Calculated properties

Crystal; Space group; Case; Theory; Remark; Electron work function [eV]
La-Ni-Cu compound LaNiCu2; P-1; (001) slab, 18.0 Å thick film; HSE06; -; 3.69
ZrNiGe; Pnma; (100) surface, 9.8 Å film; PBEsol; -; 4.52
B1 La1 N1 Ni1(100) slab; P4/nmm; 5.6 Å thick film; PBEsol; doubtful; 2.94
La6ZnBi2; P-62m; (10-10) surface, 15.0 Å film; r²SCAN; -; 2.77
Ta-Ir-Al compound Ta2IrAl3; P6_3/mmc; (10-10) slab, 4.4 Å thick film; PBEsol; -; 4.01
Ta-Rh-In compound Ta4Rh5In; P4/mmm; (110) slab, 4.1 Å thick film; PBEsol; -; 4.35
Y-Pt-Ag-In compound Y3Pt2AgIn3; P-62m; (10-10) slab, 6.7 Å thick film; r²SCAN; -; 3.42
Se1 Te1 Y2(11-20) slab; P6_3/mmc; 6.1 Å thick film; r²SCAN; -; 2.77
Ta4CS5; C2/m; (100) surface, 14.6 Å film; r²SCAN; doubtful; 4.09
zirconium cobalt silicide (ZrCoSi); P4/nmm; (100) slab, 16.7 Å thick film; HSE06; -; 3.85
Ag-In-Sn compound AgInSn2; P4/mmm; (110) slab, 11.7 Å thick film; HSE06; -; 4.12
Co-Ag-Cu compound Co2Ag2Cu; C2/m; (001) slab, 16.6 Å thick film; r²SCAN; -; 4.18
TiMoTaC3; C2/m; (010) surface, 9.3 Å film; r²SCAN; -; 4.10
MnRu2Sn; Fm-3m; (110) surface, 4.3 Å film; r²SCAN; "not the ground state; doubtful"; 4.36
hafnium zirconium niobium sulfide (HfZrNbS6); P312; ultrathin sheet, 4-layer-thick film; r²SCAN+D3(BJ); -; 5.47
Ni-Cu-Al compound Ni2Cu4Al; R3m; (11-20) slab, 3.8 Å thick film; PBEsol; -; 4.56
lanthanum copper aluminum silicide (LaCuAlSi2); I-4m2; (100) slab, 4.1 Å thick film; r²SCAN+SOC; -; 3.85
Pt2SnBi; P-6m2; (11-20) surface, 6.4 Å film; HSE12s; -; 4.49
Co-Pd-Al compound Co2PdAl3; P4/mmm; (110) slab, 5.9 Å thick film; PBEsol; -; 4.84
Ir-Rh-Al compound Ir3RhAl4; I4/mmm; (100) slab, 8.4 Å thick film; HSE12; -; 5.17
niobium molybdenum nitride (NbMoN); P4/nmm; (100) slab, 7.7 Å thick film; PBEsol; -; 3.91
rubidium lithium rhodium fluoride (RbLiRhF6); P312; (11-20) slab, 7.9 Å thick film; PBEsol; -; 6.76
titanium gallium antimonide (Ti5GaSb2); I4/mcm; (101) slab, 11.5 Å thick film; HSE06; -; 3.79
La-Y-Pd-Cu compound LaYPdCu; F-43m; (110) slab, 7.5 Å thick film; PBEsol; -; 3.07